First-principles data

HSE06 predicts that O-site C in m-zirconium oxide (charge +2, spin 1, on the O site with 3 Zr at a mean 2.09 Å, about C1 symmetry, nucleus: Zr with 6 O at 2.03 to 2.19 Å and 1 C at 2.40 Å, 2.4 Å from the atom with the most spin) (remark: this charge is never the stable one; the ground state is unsure; the isotropic part lacks core polarization) has a ⁹¹Zr anisotropic hyperfine coupling constant b (A∥ = a + 2b) of -5.47 MHz.